Task: estimate the SCAN+rVV10 result for DyNiSi2 [Cmcm, #63] (remark: not the ground state).
Answer: mean density of states in a window of roughly ±0.2 eV centred on EF 0.943 states/eV per atom, spin polarization near the Fermi level -62.48 % and largest local magnetic moment (spin contribution) 4.725 μ_B

Task: estimate the HISS result for Ta2NbMo13 [P4/mmm, #123].
Answer: atomic volume 15.7 Å^3/atom

Q: What does r2SCAN+D3(BJ) give for V(Se)[0] (site 2 of 4) in HfTiPt2Se8 [P2/m, #10] (24-atom supercell, referenced to the pure elements)?
A: The formation energy E_f is 2.20 eV.

Task: estimate the DFT-r2SCAN result for Hf2TiGe2 [C2/m, #12].
Answer: density 10.05 g/cm³, mean NN distance 2.597 angstrom, cell length a 11.02 angstrom, b-axis lattice constant 3.803 angstrom, lattice constant c 9.852 angstrom and lattice parameter β (conventional cell) 118.4 degrees

Task: estimate the DFT-PBEsol result for a (100) thin film of FePt8 (approx. thickness: 8 Å, orientation: {110} (parent cubic basis), substitution: Cu for outermost Pt).
Answer: mean density of states in a window of roughly ±0.2 eV centred on EF 0.706 states/eV per atom, spin polarization near the Fermi level -18.61 % and largest local magnetic moment (spin contribution) 3.201 μ_B

Q: What does WC give for Mo(Pt) (next to 3 Pt and 3 Te) in mitrofanovite Pt3Te4 (1/12 substitution)?
A: The mean density of states in a window of roughly ±0.4 eV centred on EF is 0.378 states/eV per atom.

Q: What does HSE06+D3(BJ) give for V(H)[0] in ScHCl [R-3m, #166] (24-site supercell)?
A: The mean density of states in a window of roughly ±0.4 eV centred on EF is 0.070 states/eV per atom.

Task: estimate the DFT-r2SCAN result for Al2Ga3N3As2 [C2] (remark: doubtful).
Answer: directional harmonic mean hole mass ⟨1/mh*⟩⁻¹ 1.644 m₀

Q: What does GAM give for the (001) V2Au surface [C2/m, #12] (d_slab = 17.7 Å)?
A: The mean density of states in a window of roughly ±0.2 eV centred on EF is 1.084 states/eV per atom.

Task: estimate the PET-OMAD-S (machine-learned potential) result for the (001) TaCuGe surface [Pnma, #62] (d_slab = 7.4 Å).
Answer: surface energy γ 2.02 J/m2

Q: What does DD-RSH-CAM give for Ge(N) in Sn2CN2O [Pccn, #56] (1/16 substitution) (remark: doubtful)?
A: The calculated largest eigenvalue gap in the neighborhood of the Fermi level is 1.028 eV.

Q: What does r2SCAN+rVV10 give for a nanosheet of PbMn2I6 [C2/m, #12] (thickness 1 layer)?
A: The net spin moment is 1.11 μ_B/atom.

Task: estimate the DFT-HSE06 result for Ag(Cu) (next to 8 Al, 1 Cu and 5 Ir) in Ir2Ni3Cu3Al8 [P4mm, #99] (1/6 substitution).
Answer: mean density of states in a window of roughly ±0.4 eV centred on EF 0.258 states/eV per atom

Q: What does DFT-r2SCAN give for TaNb3As2P2 [Cm, #8]?
A: The ΔEf is -0.92 eV atom⁻¹.

Task: estimate the r2SCAN+rVV10 result for the (10-10) Mg4NiAu2 surface [R-3m, #166] (d_slab = 5.2 Å).
Answer: electron work function 3.80 eV

Task: estimate the MS-B86bl result for YPtSn [P31m, #157].
Answer: mean density of states in a window of roughly ±0.4 eV centred on EF 0.356 states/eV per atom

Task: estimate the DFT-r2SCAN result for ZrTi2VSi8 [Amm2, #38].
Answer: cell length a 7.137 angstrom, b-axis lattice constant 3.546 angstrom and lattice constant c 13.76 angstrom

Q: What does r2SCAN+rVV10 give for Ti3WNi2 [P4/mmm, #123]?
A: The ΔEf is -0.23 eV atom⁻¹.

Q: What does DFT-PBEsol give for Fe5Ga [Cmmm]?
A: The net spin moment is 1.78 μ_B/atom.

Task: estimate the DFT-r2SCAN result for Ag(Zn) in Ba3Au2Zn2P4 [P-3m1, #164] (1/8 substitution).
Answer: cell length a 4.320 angstrom, lattice constant c 16.61 angstrom, doped-site bond distance d_avg, averaged over the 4 nearest neighbours 2.648 angstrom and volume change per atom 0.240 %

Q: What does DFT-r2SCAN give for AgOF [C2/m, #12]?
A: The smallest interatomic separation is 1.276 angstrom.

Task: estimate the DFT-r2SCAN result for O(i)[0] in Si7CGe6 [R3, #146] (28-site supercell).
Answer: largest atomic shift in the host crystal 0.514 angstrom

Task: estimate the DFT-HSE06 result for Hf(Sc) (next to 3 C) in Sc3GaCN [P-3m1, #164] (1/18 substitution).
Answer: mean density of states in a window of roughly ±0.4 eV centred on EF 0.394 states/eV per atom

Task: estimate the HISS result for the (001) GdLuO3 surface [Pnma, #62] (d_slab = 8.4 Å).
Answer: electron affinity 1.82 eV

Q: What does r2SCAN+rVV10 give for Se(B) in CrB-type nickel monoboride (1/12 substitution)?
A: The energy of substitution is 4.52 eV.

Task: estimate the DFT-r2SCAN result for La2RuNi3Si4 [P-4m2, #115].
Answer: mean density of states in a window of roughly ±0.4 eV centred on EF 0.459 states/eV per atom

Q: What does DFT-PBEsol give for Cu2ZnHfS4 [P-42m, #111]?
A: The elastic stiffness constant C44 is 23.67 GPa, the polycrystalline Poisson's ratio ν (Hill average) is 0.389, the longitudinal sound velocity vl (polycrystalline) is 4.567 km/s, the transverse acoustic velocity vT in polycrystalline form is 1.946 km/s and the θD from the mean sound velocity is 244.5 K.

Q: What does DFT-r2SCAN give for H(O) in B4 zinc oxide (1/24 substitution)?
A: The energy of substitution is 4.63 eV.

Task: estimate the DFT-HSE06 result for Cl(S) (site 5 of 5) in Pb2Sn2HgS5 [Cm, #8] (1/15 substitution) (remark: doubtful: it includes the strain energy of another functional's geometry).
Answer: energy of substitution -0.10 eV

Q: What does mTASK give for W(Ti) (next to 6 C) in Ti8In2C3N3 [P-3m1, #164] (dopant: W, 3.12%)?
A: The mean density of states in a window of roughly ±0.4 eV centred on EF is 0.315 states/eV per atom.

Q: What does r2SCAN+rVV10 give for Fe substituting for Al in gamma-TiAl [P4/mmm] (25% Fe) (remark: doubtful: the cells may be in different spin or electronic states, so their differences needn't come from the stated change)?
A: The mean density of states in a window of roughly ±0.4 eV centred on EF is 0.703 states/eV per atom.

Q: What does PBEsol+DMFT give for SrLaFeSnO6 [Pc, #7] (remark: not the ground state)?
A: The long-time d-shell moment in the paramagnet (maximum over sites) is 4.697 μ_B and the largest instantaneous d-shell magnetic moment is 4.726 μ_B.